Relaxed structures from a DFT study of gaseous Ga(OH)(Me-amd)2; name: bis(N,N'-dimethylacetamidinato)(hydroxo)gallium

They can include metastable forms and fragments. An ion may have rearranged or come apart. Learned potentials proposed many of the starting structures.

The neutral form of Ga(OH)(Me-amd)2 (8 C, 1 Ga, 19 H, 4 N and 1 O atoms, singlet), relaxed in ωB97X-D3(BJ):
33
pbc="F F F"
Ga 0.732 -0.326 -0.563
O 2.126 -0.872 -1.593
H 2.963 -0.642 -1.178
C -1.473 -2.27 -2.209
N -0.898 -1.088 -1.613
C -1.343 0.135 -1.803
C -2.575 0.518 -2.573
N -0.55 1.034 -1.218
C -0.809 2.45 -1.187
H -1.521 -2.212 -3.312
H -2.49 -2.486 -1.832
H -0.839 -3.133 -1.96
H -3.104 -0.357 -2.967
H -3.259 1.085 -1.923
H -2.3 1.177 -3.411
H -0.022 2.937 -0.592
H -1.778 2.699 -0.716
H -0.796 2.909 -2.193
C 2.483 1.898 1.399
N 1.676 0.762 1.019
C 1.178 -0.105 1.873
C 1.351 -0.078 3.366
N 0.461 -1.046 1.256
C -0.224 -2.121 1.927
H 3.387 1.614 1.969
H 1.923 2.638 2
H 2.823 2.41 0.487
H 0.372 0.06 3.851
H 1.754 -1.041 3.716
H 2.021 0.727 3.691
H -0.931 -1.76 2.697
H 0.469 -2.834 2.411
H -0.808 -2.682 1.183

The cation of Ga(OH)(Me-amd)2 (8 C, 1 Ga, 19 H, 4 N and 1 O atoms, charge +1, doublet), relaxed in ωB97X-D3(BJ):
33
pbc="F F F"
Ga -0.021 0.79 -0.505
O -0.191 2.559 -0.718
H -0.348 2.866 -1.617
C 1.777 1.884 2.31
N 0.754 1.192 1.582
C -0.39 0.762 2.127
C -0.749 0.825 3.578
N -1.161 0.304 1.148
C -2.496 -0.216 1.329
H 2.759 1.499 1.994
H 1.676 1.826 3.402
H 1.74 2.942 1.989
H 0.052 0.39 4.193
H -1.683 0.292 3.79
H -0.873 1.877 3.879
H -2.848 -0.624 0.373
H -2.512 -1.009 2.093
H -3.177 0.591 1.648
C -1.887 -0.728 -2.76
N -0.748 -0.438 -1.91
C 0.426 -1.048 -1.981
C 0.786 -2.167 -2.905
N 1.283 -0.522 -1.1
C 2.657 -0.948 -0.937
H -2.696 -0.024 -2.52
H -1.652 -0.603 -3.83
H -2.273 -1.749 -2.605
H 1.629 -1.863 -3.544
H 1.117 -3.039 -2.321
H -0.056 -2.464 -3.542
H 3.262 -0.755 -1.839
H 3.109 -0.384 -0.11
H 2.732 -2.02 -0.691

The anion of Ga(OH)(Me-amd)2 (8 C, 1 Ga, 19 H, 4 N and 1 O atoms, charge -1, doublet), relaxed in ωB97X-D3(BJ):
33
pbc="F F F"
Ga 0.456 -2.282 -0.174
O 2.182 -2.766 -0.706
H 2.585 -3.288 -0.005
C -2.226 1.808 -2.1
N -1.176 0.835 -2.31
C -1.075 -0.149 -1.47
C -2.007 -0.324 -0.285
N -0.099 -1.084 -1.603
C 0.772 -0.935 -2.754
H -2.194 2.288 -1.1
H -3.247 1.389 -2.222
H -2.125 2.615 -2.846
H -3.047 -0.114 -0.576
H -1.961 -1.347 0.114
H -1.733 0.366 0.53
H 1.5 -1.757 -2.763
H 1.319 0.026 -2.729
H 0.191 -0.935 -3.694
C 0.912 2.274 2.366
N 0.478 0.894 2.416
C 0.896 0.088 1.488
C 1.809 0.525 0.357
N 0.528 -1.223 1.485
C -0.315 -1.632 2.591
H 0.66 2.783 1.413
H 2.005 2.396 2.515
H 0.416 2.838 3.174
H 2.241 -0.335 -0.169
H 1.252 1.135 -0.373
H 2.631 1.142 0.752
H -1.27 -1.074 2.625
H 0.181 -1.448 3.56
H -0.537 -2.707 2.494

The neutral form of Ga(Me-amd)2 (8 C, 1 Ga, 18 H and 4 N atoms, doublet), relaxed in ωB97X-D3(BJ):
31
pbc="F F F"
Ga 1.212 0.122 -0.376
C -0.998 -1.545 -2.034
N -0.299 -0.367 -1.588
C -0.589 0.885 -1.939
C -1.65 1.269 -2.934
N 0.177 1.759 -1.32
C 0.128 3.174 -1.59
H -2.074 -1.525 -1.782
H -0.906 -1.715 -3.123
H -0.562 -2.418 -1.527
H -2.346 1.994 -2.485
H -1.183 1.759 -3.802
H -2.221 0.401 -3.286
H 0.878 3.685 -0.968
H 0.356 3.421 -2.645
H -0.857 3.619 -1.35
C 1.573 -3.024 1.021
N 1.211 -1.633 0.888
C 0.781 -0.884 1.878
C 0.526 -1.345 3.288
N 0.588 0.38 1.499
C 0.073 1.417 2.356
H 2.362 -3.197 1.776
H 0.71 -3.666 1.278
H 1.967 -3.379 0.057
H 1.155 -0.775 3.989
H 0.732 -2.415 3.416
H -0.523 -1.152 3.56
H -0.933 1.181 2.753
H 0.732 1.63 3.218
H -0.017 2.343 1.77

The cation of Ga(Me-amd)2 (8 C, 1 Ga, 18 H and 4 N atoms, charge +1, singlet), relaxed in ωB97X-D3(BJ):
31
pbc="F F F"
Ga 0 -0.003 -0.001
C -2.33 -1.14 -1.919
N -1.246 -0.294 -1.453
C -0.738 0.753 -2.104
C -1.19 1.258 -3.434
N 0.245 1.311 -1.395
C 1.01 2.471 -1.812
H -3.26 -0.569 -2.064
H -2.073 -1.651 -2.861
H -2.525 -1.911 -1.163
H -1.579 2.282 -3.322
H -0.333 1.307 -4.122
H -1.97 0.626 -3.872
H 1.736 2.721 -1.028
H 1.571 2.277 -2.742
H 0.364 3.35 -1.968
C 2.285 -2.155 0.74
N 1.223 -1.18 0.926
C 0.737 -0.772 2.098
C 1.192 -1.235 3.442
N -0.225 0.134 1.912
C -0.968 0.782 2.977
H 3.228 -1.824 1.204
H 2.011 -3.14 1.15
H 2.465 -2.278 -0.335
H 1.648 -0.39 3.982
H 1.922 -2.049 3.371
H 0.327 -1.573 4.032
H -1.563 0.058 3.558
H -0.301 1.324 3.667
H -1.662 1.51 2.537

The anion of Ga(Me-amd)2 (8 C, 1 Ga, 18 H and 4 N atoms, charge -1, singlet), relaxed in ωB97X-D3(BJ):
31
pbc="F F F"
Ga 1.906 1.02 -0.544
C -0.737 3.225 -0.494
N -0.032 2.012 -0.799
C -0.503 1.062 -1.584
C -1.822 1.141 -2.327
N 0.302 0.019 -1.696
C 0.029 -1.061 -2.603
H -1.048 3.804 -1.389
H -1.643 3.058 0.124
H -0.072 3.882 0.09
H -1.645 1.137 -3.415
H -2.439 0.259 -2.092
H -2.392 2.044 -2.069
H 0.879 -1.763 -2.592
H -0.874 -1.647 -2.326
H -0.105 -0.74 -3.658
C -0.138 -2.739 2.751
N 0.153 -1.339 2.543
C 0.887 -1.014 1.51
C 1.419 -2.051 0.534
N 1.241 0.251 1.244
C 0.766 1.251 2.17
H -0.668 -3.223 1.902
H 0.762 -3.361 2.953
H -0.794 -2.847 3.633
H 0.59 -2.544 0.002
H 1.979 -2.833 1.072
H 2.086 -1.596 -0.21
H -0.338 1.328 2.177
H 1.072 1.029 3.21
H 1.18 2.235 1.882

The neutral form of Ga(OH)(Me-amd) (4 C, 1 Ga, 10 H, 2 N and 1 O atoms, doublet), relaxed in ωB97X-D3(BJ):
18
pbc="F F F"
Ga 1.294 -1.615 -0.624
O 2.963 -1.432 0.085
H 3.559 -2.144 -0.17
C 0.511 1.279 -2.007
N 0.487 0.182 -1.072
C -0.322 0.119 -0.022
C -1.316 1.195 0.312
N -0.134 -0.993 0.672
C -0.848 -1.355 1.873
H 1.293 1.092 -2.757
H -0.446 1.399 -2.548
H 0.748 2.242 -1.518
H -1.928 0.934 1.183
H -1.976 1.376 -0.55
H -0.784 2.136 0.521
H -1.936 -1.456 1.708
H -0.478 -2.329 2.223
H -0.688 -0.631 2.692

The cation of Ga(OH)(Me-amd) (4 C, 1 Ga, 10 H, 2 N and 1 O atoms, charge +1, singlet), relaxed in ωB97X-D3(BJ):
18
pbc="F F F"
Ga 1.527 -1.168 -0.157
O 2.841 -2.29 -0.186
H 3.515 -2.214 -0.874
C 0.635 1.351 -1.929
N 0.62 0.338 -0.884
C -0.32 0.216 0.066
C -1.497 1.119 0.185
N -0.039 -0.816 0.865
C -0.82 -1.266 2.011
H 1.518 1.197 -2.562
H -0.26 1.278 -2.567
H 0.693 2.364 -1.502
H -2.146 0.841 1.023
H -2.077 1.088 -0.751
H -1.15 2.154 0.322
H -1.837 -1.558 1.709
H -0.328 -2.146 2.445
H -0.876 -0.487 2.786

The anion of Ga(OH)(Me-amd) (4 C, 1 Ga, 10 H, 2 N and 1 O atoms, charge -1, singlet), relaxed in ωB97X-D3(BJ):
18
pbc="F F F"
Ga 2.375 -1.187 -0.2
O 2.364 -2.202 1.406
H 1.573 -1.939 1.891
C -1.455 -1.573 -1.32
N -0.292 -1.203 -0.555
C -0.159 0.014 -0.092
C -1.211 1.1 -0.279
N 0.994 0.294 0.525
C 1.312 1.626 0.964
H -1.332 -2.609 -1.68
H -2.4 -1.556 -0.732
H -1.627 -0.944 -2.22
H -1.256 1.767 0.595
H -2.211 0.678 -0.446
H -0.954 1.721 -1.155
H 0.683 1.977 1.81
H 2.356 1.638 1.322
H 1.242 2.399 0.168
